First-principles data

compound  symmetry  case  functional  d_min(Cl-Nb) [angstrom]  d_min(Cl-Al) [angstrom]  distance from Cl to the nearest ideal Al lattice site (vacant) [angstrom]
NbAl3  I4/mmm  Cl trapped at a vacancy of Al, the lowest of the inequivalent Al sites, Cl next to 4 Nb and 8 Al  r2SCAN  2.70  2.95  0.00